| Compound | Space group | System | Method | Remark | γ_surf [J m-2] | measured |
|---|---|---|---|---|---|---|
| (110)-oriented NiCoRu2 surface | Pmmm, orthorhombic | 8.4 Å thick layer | r²SCAN+rVV10 | doubtful: it includes the strain energy of another functional's geometry | 2.58 | - |
| (110)-oriented IrSnO4 surface | I41md, tetragonal | 6.9 Å thick layer | PBEsol | - | 1.59 | - |
| (0001)-oriented ω-zirconium surface | - | 14.7 Å thick layer | r2SCAN | doubtful: it includes the strain energy of another functional's geometry | 2.18 | Zr (α (hcp), P63/mmc): mean surface energy 1.9 J/m² |
| (100)-oriented TaHf2C3 surface | C2/m, monoclinic | 6.8 Å thick layer | PET-OMAD-S (machine-learned potential) | - | 1.95 | - |
| (11-20)-oriented Zn5SeTe4 surface | R3m, rhombohedral | 6.4 Å thick layer | r²SCAN+D3(BJ) | doubtful: it includes the strain energy of another functional's geometry | 0.46 | - |
| AgCu | C2/m | (001) surface, 12.9 Å film | EAM (force field) | - | 1.20 | - |
| GaAl | Aem2 | (100) surface, 13.7 Å film | r²SCAN+D3(BJ) | doubtful: it includes the strain energy of another functional's geometry | 1.04 | - |
| (11-20)-oriented NbTaC2 surface | P-6m2, hexagonal | 11.0 Å thick layer | LDA | - | 2.64 | - |
| (110)-oriented B1 barium monosulfide surface | - | 13.3 Å thick layer | PBE | doubtful: it includes the strain energy of another functional's geometry | 0.67 | - |
| Al3NPSb | Cm | (010) surface, 5.4 Å film | MACE-MPA-0 (machine-learned potential) | - | 0.64 | - |
| (10-10)-oriented Nb2CN surface | R-3m, rhombohedral | 3.6 Å thick layer | SevenNet-0 (machine-learned potential) | - | 1.77 | - |
| InSb (indium monoantimonide) | - | (110) facet, 11.4 Å thick layer | r2SCAN | doubtful: it includes the strain energy of another functional's geometry | 0.45 | - |